Simulation summary

Within AMSET (on r²SCAN's bands), Cs4In2S5 (P-1) is found to have an electron mobility (μe) in the PD of 15.9 cm²/Vs and a hole mobility in the photodiode of 0.2 cm²/Vs.

Zn2Ge3O8 (P4_332, #212) was studied in AMSET (on r²SCAN's bands), where its electron mobility (μe) in the PD equals 229.5 cm²/Vs and its hole mobility in the photodiode equals 9.2 cm²/Vs.